Calculated properties

Ge2ON2 (Cmc21) by DFT (r2SCAN) => energy above hull (E_hull) 34 meV atom⁻¹, cohesive energy 4.66 eV per atom, crystal density 4.81 g/cm³